Simulation summary

compound & case & method & result \\
\hline
gallium monoarsenide (GaAs) & Ni substituting for Ga & DD-RSH-CAM & distance from the Ni atom to its nearest neighbour, As (charge 0) 2.45 Å; displacement of the Ni atom from the lattice site (charge 0) 0.13 Å; distance from the Ni atom to its nearest neighbour, As (charge -1) 2.43 Å; displacement of the Ni atom from the lattice site (charge -1) 0.09 Å \\
indium monoarsenide (InAs) & Ni substituting for In & r2SCAN+rVV10 & distance from the Ni atom to its nearest neighbour, As (charge -1) 2.37 Å; displacement of the Ni atom from the lattice site (charge -1) 0.07 Å \\
c-boron monoarsenide & Ni substituting for B & HSE06 & distance from the Ni atom to its nearest neighbour, As (charge -2) 2.18 Å; displacement of the Ni atom from the lattice site (charge -2) 0.10 Å \\